Computed values

compound; space group; theory; formation energy per atom [eV atom⁻¹]
tetragonal Ti6Mo2CuNi3; I4mm; GGA-PBEsol; -0.3
rhombohedral Ta2RuAl3; R-3m; LDA; -0.4